Computed values

Hf$_2$ZrVN$_4$ (Cmmm, #65) / PBE / magnetic moment per atom 0.14 Bohr magnetons per atom
MnSiSb$_2$ (P3m1, #156), (11$\bar{2}$0) facet, t$_{film}$ = 8.1 Å / LDA / magnetic moment per atom 0.78 Bohr magnetons per atom